Calculated properties

the gas-phase dissociative ionization e⁻ + Ge(dmamp) → Ge + dmamp⁺ (rearranged) + 2 e⁻ (dmamp: 1-dimethylamino-2-methyl-2-propoxo) was studied in ωB97M-V//ωB97X-D3(BJ) (remark: not checked against measurements; an atom's spin-orbit lowering may be too small), where its 0 K thermochemical limit for the reaction equals 8.88 eV.